Crystal & Space group & Method & Result \\
\hline
Ag$_3$SbI$_2$Cl$_6$ & C2/m & r2SCAN+rVV10 & nearest-neighbour Sb–Cl distance 2.43 angstrom; nearest-neighbour Ag–I distance 2.79 angstrom \\
Sr$_4$LaMg$_5$ & P4/mmm & r2SCAN & ΔH$_f$ -0.06 eV per atom \\